Simulation summary

Q: What does LAK ΔSCF on r2SCAN geometries give for an O atom (neighbours Ga at 1.91 Å (which has 4 O), In at 2.18 Å (5 O), In at 2.22 Å (6 O), In at 2.23 Å (6 O)) in low-density non-crystalline InGaZnO4 (mass density 5.24 g/cm³) (quenched structure 8, no defects) (remark: not checked against measurements; a learned potential made the glass)?
A: The O 1s XPS binding energy shift vs. the mean over O atoms in the defect-free film is 0.48 eV.